First-principles data

initially clean wurtzite ZnO(10-10) surface after adsorption of 3.0 HCl molecules per nm², 1.34 nm² surface cell; r2SCAN+rVV10 (remark: from a provisional projection); avg. ICOHP (O–Zn back bonds, intact), before modification, surface O binding 1 added H: -2.56 eV; final-state average ICOHP of the unbroken back bonds to Zn of surface O atoms having 1 added H neighbors: -1.63 eV